Simulation summary

Q: What does DFT-r2SCAN give for Li5NCl2 [#166]?
A: The formation energy is -1.3 eV/atom.

Task: estimate the MACE-MPA-0 (machine-learned potential) result for LaYV2O8 [I-4m2].
Answer: volume 15 Å³/atom